DFT results

## ScSb₃Se₄TeS (#6)
LDA results
energy of mixing ΔE_mix (reference states: ScSb₃Se₄Te₂ and ScSb₃Se₄S₂, both in space group Pm): 21.85 meV/atom